{"compound": "Ca5In2Pb13 intermetallic", "space_group": "P4/m", "method": "r2SCAN meta-GGA", "shear modulus μ [GPa]": 17, "elastic modulus (E) [GPa]": 45}
{"compound": "ordered Hf0.5Ti0.5Pd3", "space_group": "P63/mmc", "method": "r2SCAN meta-GGA", "shear modulus μ [GPa]": 90, "elastic modulus (E) [GPa]": 234}
{"compound": "Ga20Nb4SiO40", "space_group": "C2/m", "method": "r2SCAN meta-GGA", "shear modulus μ [GPa]": 79, "elastic modulus (E) [GPa]": 205}
{"compound": "Sc6Ni5 intermetallic", "space_group": "Immm", "method": "r2SCAN meta-GGA", "shear modulus μ [GPa]": 40, "elastic modulus (E) [GPa]": 106}